Computed values

## tetragonal Fe$_2$Co$_3$Cu$_3$ (space group No. 115)
PBE results
D(E) averaged from about 0.2 eV below to about 0.2 eV above E$_F$: 0.702 states/eV per atom
degree of spin polarisation around E$_F$: -54.95 %
maximum local spin moment: 2.726 Bohr magnetons

## monoclinic Sc$_2$InGaO$_6$ (space group No. 8)
PBEsol results
mean atomic volume: 12.6 Å³/atom

## trigonal Nb$_5$MoC$_3$P$_3$ (space group No. 156)
LAK results
D(E) averaged from about 0.4 eV below to about 0.4 eV above E$_F$: 0.486 states/eV per atom

## cubic NaAg$_3$Li$_4$S$_4$ (space group No. 215), +1% biaxial strain in the (001) plane
PBEsol results
theoretical E$_g$^dir: 0.904 eV

## orthorhombic RuCo$_7$ (space group No. 38), +1% uniaxial strain along [010]
PBE results
a-axis lattice constant: 2.525 Å
cell length b: 8.219 Å
lattice parameter c: 8.720 Å
mass per unit volume: 9.426 g/cm^3
mean distance to the closest neighbouring atom: 2.471 Å
shortest Ru nearest-neighbour distance: 2.525 Å

## tetragonal Cu$_3$Mg$_2$CdSb$_4$ (space group No. 111), at 6 GPa
PBEsol results
a-axis lattice constant: 5.806 Å
lattice parameter c: 6.552 Å
mass per unit volume: 6.306 g/cm^3
mean distance to the closest neighbouring atom: 2.602 Å
shortest Sb nearest-neighbour distance: 2.509 Å
first-shell Sb bond distance (max.): 2.819 Å

## trigonal Mo$_2$SSe$_3$ (space group No. 156), -1.5% biaxial strain in the (0001) plane
PBE+D3(BJ) results
lowest zone-center optical phonon frequency (negative if imaginary): 32.80 1/cm
mean high-frequency relative permittivity: 14.04
isotropically averaged refractive index n(λ → ∞): 3.747

## trigonal ScYN$_2$ (space group No. 156)
PET-MAD-S 1.6 (machine-learned potential) results
lowest zone-center optical phonon frequency (negative if imaginary): 87.04 1/cm

## hexagonal SrGa$_2$ (space group No. 191), +0.8% uniaxial strain along [1-100]
PET-OMAD-S (machine-learned potential) results
lowest zone-center optical phonon frequency (negative if imaginary): 79.66 1/cm

## tetragonal In$_2$BiF (space group No. 129), -2.4% biaxial strain in the (001) plane
LDA results
D(E) averaged from about 0.2 eV below to about 0.2 eV above E$_F$: 0.258 states/eV per atom
strain-induced change in total energy: 7.006 meV atom⁻¹
average in-plane stress (tensile positive): -1.955 GPa

## VSnS3Se (space group P21/m), +1.5% uniaxial strain along [001], other dimensions held
PBE+D3(BJ) results
mean distance to the closest neighbouring atom: 2.438 Å
shortest Sn nearest-neighbour distance: 2.544 Å
first-shell Sn bond distance (max.): 2.717 Å

## trigonal Si$_3$H (space group No. 164)
rev-vdW-DF2 results
theoretical E$_g$^dir: 1.367 eV

## trigonal PbSiGe$_2$ (space group No. 156)
MACE-MPA-0 (machine-learned potential) results
isotropic shear modulus μ (Hill approximation): 21.74 GPa
VRH-averaged elastic modulus E: 57.62 GPa
elastic stiffness constant C$_{11}$: 82.87 GPa
elastic stiffness constant C$_{12}$: 40.10 GPa
elastic stiffness constant C$_{13}$: 35.96 GPa
elastic stiffness constant C$_{33}$: 106.6 GPa

## In3GaSe4 (space group P3m1)
PET-OMAD-S+D3(BJ) (machine-learned potential) results
remark: without LO-TO splitting
highest-frequency Γ mode without LO–TO splitting: 261 1/cm

## Ni6InAs (space group P4/mmm), -1.2% biaxial strain in the (100) plane
PBE results
strain-induced change in total energy: 2.285 meV atom⁻¹
average in-plane stress (tensile positive): -2.494 GPa

## GeSb$_2$S$_4$, ultrathin sheet, +0.5% biaxial strain in its plane
HSE06@PBE results
remark: doubtful: the step to a band edge, which was taken from another method's bands, may not hold here
IP: 6.34 eV